Formula; Symmetry; System; Theory; Result
delta-AuSn; P63/mmc; -; rSCAN; "D(E) averaged from about 0.2 eV below to about 0.2 eV above EF 0.299 states/eV per atom; mean carrier speed at the Fermi energy 12.03 10⁵ m/s"
Al1 In1 O3; #155; R32 ordered phase, 12% dissimilar pairs; DFT-PBE; heat of formation -2.16 eV per atom
I2 K2 Na2 O1; #139; +5.4% shear deformation between [100] and [001]; DFT-PBEsol; "strain energy per atom 1.426 meV/atom; shearing stress 0.282 GPa"
Cu1 Fe1 P1; #189; -; DFT-PBE; average volume per atom 12.0 Å3/atom
As5 Ga7 P2; #160; -; GFN1-xTB (tight binding); "Hill-averaged shear modulus GH 32.32 GPa; modulus of elasticity (Hill average) 82.12 GPa; C11 107.9 GPa; C12 38.56 GPa; C13 32.11 GPa; C33 115.0 GPa"
Cd2 S1 Se1; #156; -; WC; heat of formation -0.60 eV per atom
Al2 Ga3 In1 N6; #8; +1.5% biaxial strain parallel to (001); PBE+D3; electron band mass 0.17 m_e
La2 Nb1 O8 Ta1; #3; -; DFT-PBEsol; electron band mass 2.31 m_e
Cd4 S6 Si1; #9; +3% shear deformation between [010] and [001]; PBE+D4; harmonic mean of the directional hole effective masses 1.470 m_e
Mo1 O8 Rh1 V2; #12; -; DFT-r2SCAN; highest spin moment of any atom 1.550 Bohr magnetons
Ge1 Ni1 Pt1 Si1; #26; [001] axis strained by +3%, remaining dimensions unchanged; DFT-PBEsol; "D(E) averaged from about 0.2 eV below to about 0.2 eV above EF 0.248 states/eV per atom; strain energy per atom 9.651 meV/atom; uniaxial stress (tension positive) 7.121 GPa"
Hf1 Se10 Ti4; #164; -2.4% biaxial strain parallel to (0001); optB88-vdW; average volume per atom 22.4 Å3/atom